Simulation summary

crystal	space group	system	method	remark	lowest principal value of the elastic dipole (positive if it expands the crystal) (charge 0) [eV]	middle principal value of the elastic dipole (positive if it expands the crystal) (charge 0) [eV]	highest principal value of the elastic dipole (positive if it expands the crystal) (charge 0) [eV]
zinc-blende SiGe	F-43m	Mn on Si's site, an ordered alloy, in its lowest form at each charge	r2SCAN meta-GGA	not checked against measurements	-0.1	-0.1	6.7